Calculated properties

[DFT (r2SCAN)] monoclinic HfO2 [P21/c], P-on-O substitution, 4-fold Hf-coordinated O site, mean distance 2.20 Å, total magnetic moment 0 μB for q = +3 and 1 μB for q = +2, metastable configuration for q = +2 (remark: it has rearranged away from the named sites; one charge is never the lowest (negative U); the host also self-traps holes; such barriers missed their lab check, and real ones can be far lower): classical hole trapping barrier from configuration-coordinate potential energy curves, defect charge +2 before capture = 1.67 eV
[hybrid DFT (HSE06)] quartz (O2Si) [P3221], K interstitial defect, μ_tot(q = 0) = 1 μB, μ_tot(q = -1) = 0 μB, q = 0 in a metastable atomic configuration (remark: one charge is never the lowest (negative U); from an extrapolated curve; such barriers missed their lab check, and real ones can be far lower): classical hole trapping barrier from configuration-coordinate potential energy curves, defect charge -1 before capture = 1.63 eV
[HISS] wurtzite GaN [P63mc], K-on-Ga substitution, spin magnetic moments of 1 and 2 μB in charge states +1 and 0, respectively (remark: the spin is unsure; may be a broken-symmetry spin state; such barriers missed their lab check, and real ones can be far lower): classical hole trapping barrier from configuration-coordinate potential energy curves, defect charge 0 before capture = 0.07 eV, hole capture barrier from Marcus theory (initial charge state 0) = 0.06 eV
[HISS] beta-N4Si3, P-on-Si substitution, spin magnetic moments of 1 and 0 μB in charge states -2 and -3, respectively (remark: it has rearranged away from the named sites; one charge is never the lowest (negative U); such barriers missed their lab check, and real ones can be far lower): ΔEb for electron capture, q = -2 (classical, from potential energy curves along the configuration coordinate) = 0.00 eV, Marcus barrier for electron capture in charge state -2 = 0.00 eV